Computed values

amorphous InGaZnO4 (cooled at 3 K/ps), O atom (bonded to 1 In, 1 Ga and 1 Zn; 2.47 Å from the defect) at an O vacancy holding one H (charge -1; as H on metal; the missing O was bonded to 1 In, 1 Ga and 2 Zn; nearest metals Ga at 1.7 Å, Zn at 1.9 Å, In at 2.4 Å, Zn at 2.5 Å and Ga at 3.5 Å)
functional: LAK on r²SCAN geometries
remark: such values missed their lab check; a learned potential made the glass; it may ionize in a larger cell; metals trap two of the electrons, and in HSE06 such forms are almost never as stable as charge +1
quadrupole coupling C_Q of ¹⁷O: 5.23 MHz